Simulation summary

noncentrosymmetric orthorhombic Pca2₁ polymorph of HfO2, in-plane lattice fixed to the polar phase's (001) plane at +3% biaxial strain, most stable orientation of this phase by r²SCAN+rVV10 (remark: not checked against measurements) => smallest of the three pseudocubic lattice parameters 4.929 Å, intermediate pseudocubic lattice parameter 5.169 Å, longest pseudocubic lattice constant 5.388 Å
Y,F-codoped t-Hf0.5Zr0.5O2 (P42/nmc) with 6.25% Y on the cation sublattice and 3.12% F on the anion sublattice, fully relaxed, single Hf15Zr15Y2O62F2 SQS by DFT-HSE06 (remark: not checked against measurements; the tetragonal cell is distorted, and is tetragonal only on average) => smallest of the three pseudocubic lattice parameters 5.101 Å, intermediate pseudocubic lattice parameter 5.106 Å, longest pseudocubic lattice constant 5.211 Å
t-phase ZrO2 (P42/nmc) with 3.12% Sr (cation-site basis) and 1.56% compensating O vacancies (O-site basis), -3% biaxial strain relative to the polar phase's (001) plane, lowest-energy orientation for this phase, one Zr31SrO63 SQS cell by r²SCAN+rVV10 (remark: not checked against measurements) => smallest of the three pseudocubic lattice parameters 4.914 Å, intermediate pseudocubic lattice parameter 5.123 Å, longest pseudocubic lattice constant 5.253 Å
t-phase HfO2 (P42/nmc) with 6.25% B (cation-site basis) and 1.56% compensating O vacancies (O-site basis), fully relaxed, single Hf30B2O63 SQS by r²SCAN+rVV10 (remark: not checked against measurements; the tetragonal cell is distorted, and is tetragonal only on average) => smallest of the three pseudocubic lattice parameters 5.043 Å, intermediate pseudocubic lattice parameter 5.051 Å, longest pseudocubic lattice constant 5.176 Å
antipolar orthorhombic (Pbca) Hf0.5Zr0.5O2 with Ge on 9.38% of the cation sites, stress-free, one quasi-random Zr15Hf14Ge3O64 cell by DFT (LDA) (remark: not checked against measurements) => smallest of the three pseudocubic lattice parameters 4.947 Å, intermediate pseudocubic lattice parameter 5.006 Å, longest pseudocubic lattice constant 5.163 Å
Sc,Nb co-doped antipolar orthorhombic Pbca ZrO2 with 3.12% Sc and 3.12% Nb on the cation sites, fully relaxed, single Zr30ScNbO64 SQS by DFT-PBEsol (remark: not checked against measurements) => smallest of the three pseudocubic lattice parameters 5.014 Å, intermediate pseudocubic lattice parameter 5.066 Å, longest pseudocubic lattice constant 5.241 Å
tetragonal (P42/nmc) HfO2 with Si on 6.25% of the cation sites, clamped to the polar phase's (111) plane at -2% biaxial strain, in its own lowest orientation, one quasi-random Hf30Si2O64 cell by DFT-r2SCAN (remark: not checked against measurements; the tetragonal cell is distorted, and is tetragonal only on average) => smallest of the three pseudocubic lattice parameters 5.045 Å, intermediate pseudocubic lattice parameter 5.100 Å, longest pseudocubic lattice constant 5.240 Å
Si-doped tetragonal Hf0.5Zr0.5O2 (P42/nmc) with 6.25% of the cation sites substituted, fully relaxed, single Hf15Zr15Si2O64 SQS by r²SCAN+rVV10 (remark: not checked against measurements; the tetragonal cell is distorted, and is tetragonal only on average) => smallest of the three pseudocubic lattice parameters 5.041 Å, intermediate pseudocubic lattice parameter 5.059 Å, longest pseudocubic lattice constant 5.200 Å
monoclinic (P21/c) HfO2 with Zr on 75% of the cation sites, with the dopants filling adjacent cation planes in turn, normal to the polar phase's c axis, stress-free, Zr24Hf8O64 cell by DFT-r2SCAN => smallest of the three pseudocubic lattice parameters 5.145 Å, intermediate pseudocubic lattice parameter 5.211 Å, longest pseudocubic lattice constant 5.325 Å
polar orthorhombic (Pca21) HfO2 with Ca on 3.12% of the cation sites and compensating vacancies on 1.56% of the O sites, clamped to the polar phase's (001) plane at -2% biaxial strain, in its own lowest orientation, one quasi-random Hf31CaO63 cell by DFT (LDA) (remark: not checked against measurements) => smallest of the three pseudocubic lattice parameters 4.881 Å, intermediate pseudocubic lattice parameter 5.082 Å, longest pseudocubic lattice constant 5.207 Å
Ba-doped antipolar orthorhombic Pbca ZrO2 with 3.12% Ba on the cation sites and 1.56% charge-compensating O vacancies on the O sites, 0% biaxial strain relative to the polar phase's (001) plane, lowest-energy orientation for this phase, one Zr31BaO63 SQS cell by DFT-r2SCAN (remark: not checked against measurements) => smallest of the three pseudocubic lattice parameters 5.074 Å, intermediate pseudocubic lattice parameter 5.119 Å, longest pseudocubic lattice constant 5.308 Å
Y-doped m-HfO2 (P21/c), 6.25 cat% Y, with 1.56% compensating O vacancies, +1% biaxial strain relative to the polar phase's (111) plane, lowest-energy orientation for this phase, one Hf30Y2O63 SQS cell by DFT (LDA) (remark: not checked against measurements) => smallest of the three pseudocubic lattice parameters 4.887 Å, intermediate pseudocubic lattice parameter 5.033 Å, longest pseudocubic lattice constant 5.251 Å
Gd-doped antipolar orthorhombic Pbca ZrO2 with 18.8% Gd on the cation sites and 4.69% charge-compensating O vacancies on the O sites, fully relaxed, single Zr26Gd6O61 SQS by DFT (LDA) (remark: not checked against measurements; the antipolar phase is strongly distorted; a more distorted form of the stress-free antipolar phase is lower) => smallest of the three pseudocubic lattice parameters 5.066 Å, intermediate pseudocubic lattice parameter 5.115 Å, longest pseudocubic lattice constant 5.202 Å
monoclinic (P21/c) HfO2 with Ti on 3.12% of the cation sites, stress-free, one quasi-random Hf31TiO64 cell by DFT (LDA) (remark: not checked against measurements) => smallest of the three pseudocubic lattice parameters 5.039 Å, intermediate pseudocubic lattice parameter 5.134 Å, longest pseudocubic lattice constant 5.208 Å
Ti-doped m-ZrO2 (P21/c), 6.25 cat% Ti, +3% biaxial strain relative to the polar phase's (111) plane, lowest-energy orientation for this phase, one Zr30Ti2O64 SQS cell by DFT (LDA) (remark: not checked against measurements) => smallest of the three pseudocubic lattice parameters 4.925 Å, intermediate pseudocubic lattice parameter 5.087 Å, longest pseudocubic lattice constant 5.300 Å
Sn-doped monoclinic ZrO2 (P21/c) with 6.25% of cation sites doped and uncompensated O vacancies on 3.12% of O sites, fully relaxed, single Zr30Sn2O62 SQS by DFT (LDA) (remark: not checked against measurements) => smallest of the three pseudocubic lattice parameters 5.053 Å, intermediate pseudocubic lattice parameter 5.196 Å, longest pseudocubic lattice constant 5.231 Å